* Pt2NbTa5 (P-4m2): DFT-r2SCAN interband ε2 (3 eV) 17, interband ε2 (5 eV) 10
* NbLiRb2Se4 (Fddd): r2SCAN+rVV10 shifted to the HSE06 gap refractive index at long wavelengths 2.22, electronic permittivity 4.95, refractive index at 589 nm 2.45, birefringence at long wavelengths 0.074, birefringence at 589 nm 0.137, onset of direct absorption at 1 per μm 2.58 eV
* Ag3Pd4Mg (I4/mmm): DFT-r2SCAN unscreened plasma energy of free electrons 5.47 eV, plasmonic quality −ε1/ε2 at 633 nm 0.36, sunlight absorbed by an opaque piece 35 %, daylight through a 10 nm film 30 %, width of hyperbolic range 0.00 eV, mean interband ε2 from 800 to 2500 nm 30
* RbKMg2Bi2 (P4mm): DFT-HSE06 calculated band gap 1.0 eV
* C5H10Cl3MoO2 (P-1): r2SCAN+rVV10 other spins edge below the valence band top 1.43 eV, other spins edge above the conduction band bottom 0.19 eV
* AuNa2As (Cmcm): DFT-r2SCAN mean Bader charge (Na) 0.82 e, mean Bader charge (Au) -0.61 e, mean Bader charge (As) -1.04 e
* Au3Ag2Ca2 (C2/m): DFT-r2SCAN elastic constant (C44) 30.8 GPa, elastic constant (C55) 20.7 GPa, elastic constant (C66) 26.9 GPa, elastic constant (C15) -2.5 GPa, elastic constant (C25) 2.9 GPa, elastic constant (C35) 6.7 GPa
* GaIrRhMn (F-43m): DFT-r2SCAN log moment slope with log volume 0.48, hydrostatic bulk modulus 217 GPa